Computed values

With r²SCAN+rVV10, we obtain for the (101̄1) face of Al3 Ba3 P5 (R3̄c) (Al-terminated, with Al and P beneath) a Δz of surface Al (positive away from the slab center) of -0.73 Å.
With r²SCAN, we obtain for the (001) face of Pd9 Te4 (P2₁/c) (Pd-terminated, with Pd and Pd beneath) a Δz of surface Pd (positive away from the slab center) of -2.22 Å.
With r²SCAN, we obtain for the (100) face of Co1 Nb4 P1 (P4/mcc) (terminated by half a layer of P, with Nb beneath) a Δz of surface P (positive away from the slab center) of -0.21 Å.
Calculations on the (101) face of strontium bromide (SrBr₂) (Pnma) (terminated by half a layer of Br, with Sr beneath) with r²SCAN+rVV10 yield a Δz of surface Br (positive away from the slab center) of 0.32 Å.
With r²SCAN, we obtain for the (100) face of As1 Cu1 Mg1 (P4/nmm) (terminated by half a layer of As1 Cu1 Mg1, with As1 Cu1 Mg1 beneath) a Δz of surface Mg (positive away from the slab center) of -0.40 Å, a Δz of surface As (positive away from the slab center) of 0.11 Å and a Δz of surface Cu (positive away from the slab center) of -0.32 Å.
With r²SCAN, we obtain for the (100) face of Cu1 F1 Nb1 O3 (P1̄) (F-terminated, with CuNbO₂ beneath) a Δz of surface F (positive away from the slab center) of 1.26 Å.
Calculations on the (100) face of Ga1 O6 Sr2 W1 (P2₁/c) (terminated by half a layer of Ga, with O beneath) with r²SCAN+U yield a Δz of surface Ga (positive away from the slab center) of 0.04 Å.
With r²SCAN, we obtain for the (201) face of B1 C1 Cl2 N1 Sr3 (Pnma) (terminated by SrCl (out of Sr₂CCl), with N, SrB, SrC (out of Sr₂CCl) and CCl beneath) a Δz of surface Cl (positive away from the slab center) of 0.00 Å and a Δz of surface Sr (positive away from the slab center) of -0.23 Å.
With r²SCAN, we obtain for the (101̄) face of N6 Sc1 Zr5 (C2/m) (N6 Sc1 Zr5-terminated, with N6 Sc1 Zr5 beneath) a Δz of surface N (positive away from the slab center) of 0.03 Å, a Δz of surface Zr (positive away from the slab center) of -0.12 Å and a Δz of surface Sc (positive away from the slab center) of -0.07 Å.
With r²SCAN+rVV10, we obtain for the (011) surface of C13H14Cl2N2Pb (P21/m) (ending in Cl over PbH, H, C, CH, H, NCl, C2N and CH) a Δz of surface Cl (positive away from the slab center) of -0.45 Å.
Calculations on the (110) surface of Zn2SnO4 (P4122) (ending in half a plane of Zn over ZnO) with r²SCAN yield a Δz of surface Zn (positive away from the slab center) of -0.72 Å.
Calculations on the (101) face of Co2 P2 Pr1 (I4/mmm) (P-terminated, with Co beneath) with r²SCAN yield a Δz of surface P (positive away from the slab center) of 0.00 Å.
Calculations on the (101̄) face of Bi2 Cl1 In1 S4 (C2/m) (S-terminated, with S and Bi beneath) with r²SCAN+rVV10 yield a Δz of surface S (positive away from the slab center) of -0.01 Å.
With r²SCAN, we obtain for the (100) face of strontium nitride fluoride (Sr₂NF) (Fd3̄m) (Sr-terminated, with NF beneath) a Δz of surface Sr (positive away from the slab center) of -0.05 Å.
Calculations on the (001) face of Hf3 O12 Y4 (P1̄) (terminated by 2 O, with Hf beneath) with r²SCAN yield a Δz of surface O (positive away from the slab center) of -0.03 Å.
Calculations on the (100) face of orthorhombic distrontium silicide (Pnma) (Sr-terminated, with Sr beneath) with r²SCAN yield a Δz of surface Sr (positive away from the slab center) of -0.56 Å.